With DFT (PBEsol), we obtain for Cd3HgBeSTe4 [Pm] a formation energy of -0.3 eV per atom.

Calculations on a (110) slab of orthorhombic BaVS3 [Cmc21] (23.0 Å film) with HISS (remark: doubtful) yield a theoretical energy band gap of 0.6 eV.

Calculations on Hf4Cu3AgGe8 [I-42m] with GAM yield a near-Fermi-level density of states (DOS, window half-width ≈ 0.4 eV) of 0.336 states/eV per atom.

Calculations on cubic W3Mo5 [Im-3m] with WC yield a near-Fermi-level density of states (DOS, window half-width ≈ 0.4 eV) of 0.605 states/eV per atom.

Calculations on a neutral vacant Os site (Va(Os)) in monoclinic RuOsSe4 [P2/m] (24-atom cell, from the pure elements) with DFT (PBEsol) yield a defect formation enthalpy ΔHf of 1.4 eV.

With HSEsol, we obtain for the (10-11) surface of Ru2Pt3 [R-3m] (9.4 Å film) a work function of 5.2 eV.

Calculations on a (10-10) slab of trigonal Cs2PbCl6 [P-3m1] (18.9 Å film) with DFT (LDA) yield an EA of 5.0 eV.

Calculations on tetragonal Ta3RhPt2 [P4/mmm] with hybrid DFT (HSE06) yield a theoretical energy band gap of 0.0 eV.